Computed values

formula	space group	functional	remark	result
HoTeI	Pmmn	r2SCAN+rVV10 shifted to the HSE06 gap	4f levels left out	theoretical onset above band gap 0.82 eV; onset of direct absorption at 10 per μm 3.00 eV; direct absorption at 589 nm 0.00 per μm; efficiency of an ideal solar cell 0.5 μm thick by direct absorption 5.4 %
Pd₃Bi	Pmmn	r2SCAN meta-GGA	-	mean Bader basin volume (Pd) 16.7 Å³; mean Bader basin volume (Bi) 19.1 Å³
LaYb₃S₆	P2₁/m	r2SCAN+rVV10	-	states at the Fermi level per eV per atom of its element (La 5d) 0.025; states at the Fermi level per eV per atom of its element (La 4f) 0.015; states at the Fermi level per eV per atom of its element (Yb 5d) 0.025; states at the Fermi level per eV per atom of its element (Yb 4f) 1.20; states at the Fermi level per eV per atom of its element (S 3p) 0.16
La₆ZnGe	I4/mmm	r2SCAN meta-GGA	-	volume 30.5 Å³/atom
GaSn₅	Cmmm	r2SCAN meta-GGA	-	width of hyperbolic range 0.00 eV; mean interband ε2 from 800 to 2500 nm 44
Ca3Bi5	I-4m2	r2SCAN+rVV10	-	electrons per atom (filled shells, Bi 6s) 1.9; band centre from the Fermi level (filled shells, Bi 6s) -10.98 eV; electrons per atom (filled shells, Bi 6p) 3.8; band centre from the Fermi level (filled shells, Bi 6p) -2.64 eV
Sc₂CrSbO₈	Cmmm	r2SCAN+U	-	formation energy -2.58 eV/atom
BaPd₄Ga₈	I4/mmm	r2SCAN meta-GGA	-	interband ε2 (0.5 eV) 76; interband ε2 (0.75 eV) 57; interband ε2 (1 eV) 46; interband ε2 (1.25 eV) 33; interband ε2 (1.5 eV) 29; interband ε2 (2 eV) 26
beta-Zn₃(BO₃)(PO₄)	-	r2SCAN meta-GGA	-	formation energy -2.12 eV/atom
Heusler LiIrGa₂	-	r2SCAN meta-GGA	-	nearest neighbours (Ir–Ga) 2.61 Å; nearest neighbours (Li–Ga) 2.61 Å
MgGaBr3	Pnma	r2SCAN + spin-orbit coupling	-	valence spin splitting 0.00 meV; valence spin splitting coefficient α 0.00 eV Å; conduction spin splitting 0.00 meV; conduction spin splitting coefficient α 0.00 eV Å
PbTiO3-type Bi₂ZnVO₆	-	r2SCAN+U	-	quadrupole coupling size (Zn) 20.4 MHz; highest NQR line (Zn) 6.12 MHz; field gradient Vzz (V) 9.27 ×10²¹ V/m²; field gradient's asymmetry (V) 0.00; quadrupole coupling size (V) 11.7 MHz; highest NQR line (V) 2.50 MHz